Calculated properties

* Al1 Ni1 (Pm3̄m, cubic), Cu randomly substituted for Ni, 25.0 defects per 100 lattice sites, i.e. 50% of the Ni sublattice: GGA-PBEsol typical Cu–Cu NN distance 2.88 Å, typical separation of Cu from its nearest Ni neighbour 2.87 Å, typical separation of Cu from its nearest Al neighbour 2.51 Å, typical Ni–Ni NN distance 2.90 Å, typical separation of Ni from its nearest Al neighbour 2.47 Å, typical Al–Al NN distance 2.83 Å